First-principles data

Within PBEsol, CoNa2KF6 (Fm-3m, no. 225) is found to have a D_calc of 2.665 g cm⁻³, an average nearest-neighbor distance of 2.186 angstrom, a unit cell dimension a of 8.631 angstrom, a mean nearest-neighbour (NN) distance of potassium for a coordination number of 6 of 2.412 angstrom and a mean nearest-neighbour (NN) distance of sodium for a coordination number of 6 of 3.062 angstrom.